DFT results

At the DFT-LDA level, cubic perovskite potassium tantalum oxide shows a longitudinal acoustic velocity (polycrystalline average) of 7.526 km/s, an isotropic aggregate VS of 4.388 km/s and a Debye temperature from elastic constants of 627.7 K. When KTaO3 (Pm-3m) is measured, the Debye temperature is 594 K (cubic perovskite, from elastic constants).
At the rVV10 level, Hf₃PtSe₈ (C2/m, monoclinic) shows a heat of formation of -1.01 eV per atom.
At the r2SCAN meta-GGA level, ZrTiFe₂Ir₂Al₂ (P4̄m2, tetragonal) shows an a of 4.284 Å and a c of 6.084 Å.
According to HLE17, MoAl (Fd3̄m, cubic) (remark: doubtful: the average over energy may be far from the value at the Fermi level itself, and can even change the other way) has a DOS near EF (about ±0.4 eV) of 0.401 states/eV per atom.
According to r2SCAN meta-GGA, a Cd atom occupying a Sb lattice site (site 2 of 3) in Ba₂Rh₃PdSb₄ (C222, orthorhombic) (1 in 12) has a DOS near EF (about ±0.4 eV) of 0.614 states/eV per atom.
According to GGA-PBEsol, a Bi atom occupying a Ca lattice site (site 1 of 2) in CaMoO₄ (calcium molybdenum oxide) (C2/m, monoclinic) (1 in 4) has a net μ_spin per cell of 1 Bohr magnetons and a maximum spin magnetic moment on a single atom of 0.170 Bohr magnetons.
At the WC level, the (101̄0) facet of AgCrTe₂ (R3̄m, rhombohedral) (3.4 Å film) (remark: doubtful: it includes the strain energy of another functional's geometry) shows a γ_surf of 0.60 J/m^2.
At the vdW-DF2 level, an Al atom occupying a Pt lattice site in PtTe (R3̄m, rhombohedral) (1 in 14) (remark: doubtful: it includes the strain energy of another functional's geometry) shows a ΔE_sub of -0.39 eV.
According to PBEsol+DMFT, the (110) facet of MnFe₃ (P4/mmm, tetragonal) (7.8 Å film) has a calculated E_gap of 0.00 eV.
At the r2SCAN meta-GGA level, the (100) facet of Ni₆GeTe₂ (I4mm, tetragonal) (3.7 Å film) shows an electron work function of 4.59 eV.
At the HSE06 hybrid DFT level, Ga₂Al₃InN₆ (P1, triclinic) shows a calculated E_gap of 3.44 eV.
According to PET-OMAD-S (machine-learned potential), Zr substituting for Pt in A15 Nb3Pt (Pm-3n) (1 in 8) has a ΔE_sub of 2.07 eV.
At the rigid-ion Morse (force field) level, Zr₂TiSnO₈ (Pmma, orthorhombic) shows a Voigt–Reuss–Hill shear modulus of 115.3 GPa, a VRH Young's modulus of 298.7 GPa, a highest Γ-point phonon frequency of the simulation cell of 957.9 cm-1, a Voigt-Reuss-Hill Poisson ratio ν_VRH of 0.295, a longitudinal acoustic velocity (polycrystalline average) of 8.514 km/s and an isotropic aggregate VS of 4.589 km/s.
According to PET-MAD-S 1.6 (machine-learned potential), AgBC₄PN₃ (R3m, rhombohedral) has a heat of formation of 0.40 eV per atom.
At the GGA-PBEsol level, a neutral Rh-site vacancy in Rh₂Cd₅ (Pbam, orthorhombic) (28-atom cell, Rh-rich) shows a ΔEf of 0.88 eV.
According to r2SCAN meta-GGA, the (100) facet of Au₃Al₂ (Pnma, orthorhombic) (17.9 Å film) has an average nearest-neighbor distance of 2.560 Å, a separation of the film's two opposite outermost atomic planes of 17.43 Å and a minimum interatomic distance of 2.518 Å.
According to GGA-PBEsol, neutral antisite Si on the Au sublattice in Pd₂AuSi₄ (R3̄m, rhombohedral) (28-atom cell) has a DOS near EF (about ±0.4 eV) of 0.311 states/eV per atom.
According to r2SCAN+D3(BJ)-ATM, a Ta atom occupying a Sc lattice site in Sc₂BiSe (R3̄m, rhombohedral) (1 in 14) has a DOS near EF (about ±0.4 eV) of 0.420 states/eV per atom.
According to GGA-PBEsol, Fe5Ni7 (C2/m) has a DOS near EF (about ±0.4 eV) of 1.013 states/eV per atom, a spin polarization around the Fermi energy of -39.60 %, a Voigt–Reuss–Hill shear modulus of 93.80 GPa, a VRH Young's modulus of 245.6 GPa, a maximum spin magnetic moment on a single atom of 2.627 Bohr magnetons and a Voigt-Reuss-Hill Poisson ratio ν_VRH of 0.309.
At the HSE06 hybrid DFT level, Sb4SiSe8 (F-43m) shows a calculated E_gap of 1.07 eV.
According to DFT-LDA, the (110) facet of Ag₄SbSe₄ (C2/m, monoclinic) (7.4 Å film) (remark: doubtful: it includes the strain energy of another functional's geometry) has a γ_surf of 0.42 J/m^2.
According to DFT-LDA, a Ta atom occupying an Y lattice site in YPdZn₄ (F4̄3m, cubic) (1 in 4) has a DOS near EF (about ±0.4 eV) of 0.457 states/eV per atom.
At the r2SCAN+rVV10 level, a 2D sheet of TaWS₃Te (Cm, monoclinic) (2 layers) (remark: doubtful) shows an electron work function of 5.82 eV.
At the GGA-PBEsol level, the (100) facet of Rh₂PdSn (I4/mmm, tetragonal) (6.1 Å film) shows a DOS near EF (about ±0.2 eV) of 1.332 states/eV per atom.